DFT results

the reaction CN* → C* + N* on Si-terminated ZrSi2(021) (axes c < a < b)
functional: r²SCAN+rVV10//rev-vdW-DF2
remark: not checked against measurements
reaction energy for separately adsorbed reactants and products: -0.94 eV

clean Ru(0001), reaction HfCl4 → HfCl3* + Cl* at a full inhibitor layer of ethanethiol (bound by EtSH → C2H5S* + ½ H2; 6.3 per nm²), 1.57 nm² cell
functional: optB88-vdW//r²SCAN+rVV10
remark: not checked against measurements; the inhibitors move aside, over an unknown barrier
E(adsorbed products) − E(separated reactants): 1.17 eV

otherwise H-covered Ge(001)-2×1, with one As atom as the first atom's partner in its dimer, reaction Cl* + H* → HCl(g) (recombinative desorption) at neighbouring atoms of two dimers in one row (Ge-Cl and Ge-H), no H on As, 2.56 nm² cell
functional: HSE06-D3(BJ)//r²SCAN+rVV10
remark: not checked against measurements
reaction energy with products at infinite separation: 2.28 eV

SiCl2I2(ads) → SiClI2(ads) + Cl(ads) on TiSi(210) (Si termination, b < c < a setting)
functional: r²SCAN+rVV10//rev-vdW-DF2
remark: not checked against measurements; an adsorbate has partly split
reaction energy for separately adsorbed reactants and products: -0.83 eV

Si(110), with one H on each top Si atom, reaction GeH4 → GeH3* + H* (opening one of the surface's Si-Si bonds), 1.25 nm² cell
functional: optB88-vdW//r²SCAN+rVV10
remark: not checked against measurements
E(adsorbed products) − E(separated reactants): 0.70 eV

reaction Mo(CH3)Cl3* + H* → MoCl3* + CH4* on the Mo(110) surface
functional: rev-vdW-DF2
remark: this method puts whole depositions too far uphill; a bond is so stretched that an adsorbate may be little more than its pieces
reaction energy for separately adsorbed reactants and products: 1.02 eV

splitting of Al(C2H5)F2* into AlF2* and C2H5* on the Al3Ta(110) surface with aluminum as the outermost layer
functional: optB88-vdW//rev-vdW-DF2
remark: this method puts whole depositions too far uphill
reaction energy for separately adsorbed reactants and products: 0.82 eV

elementary step CH3F* → CH3* + F* at the Al/Ni-terminated (110) surface of NiAl
functional: optB88-vdW//rev-vdW-DF2
remark: not checked against measurements
reaction energy for separately adsorbed reactants and products: -1.08 eV